Formula, System, Theory, Remark, Result
free-standing (001) slab of monoclinic (P21/c) ZrO₂ with 6 cation layers, dopants in the second cation layer: 2 Y for Zr and 1 O vacancy in a bare 2×1 cell of 54 Å², r2SCAN+rVV10, not checked against measurements; includes a lasting rearrangement of the host, solution energy relative to bixbyite Y₂O₃ and monoclinic ZrO₂ -0.054 eV per Y; change in vacuum-level offset upon doping (face nearer the dopants minus far face) -0.57 eV
"freestanding (111)-oriented HfO₂ thin film 6 cation layers thick, cut from the ferroelectric orthorhombic Pca2_1 phase", "polar axis along c, 1×2 supercell (90 Å²) with 2 OH⁻ adsorbed on the positive surface and 2 H⁺ on the negative surface, 2 Y substituting for Hf and 1 oxygen vacancy, dopants in the outermost cation layer of the negative polar surface", one-shot HSE06 on r2SCAN+rVV10 orbitals and geometries, not checked against measurements, solution energy relative to bixbyite Y₂O₃ and monoclinic HfO₂ -0.684 eV per Y
free-standing (0001) film of 6 cation layers cut from hexagonal (P-3m1) La₂O₃, "2×2 periodicity, unpassivated, Y substituted for La at 1 per 53 Å² cell in cation layer 2 from the surface, orientation indexed to a = 3.9 Å, b = 3.9 Å, c = 6.1 Å", one-shot HSE06 on r2SCAN+rVV10 orbitals and geometries, not checked against measurements, solution energy (taking up bixbyite Y2O3 and giving off hexagonal La2O3) 0.321 eV per Y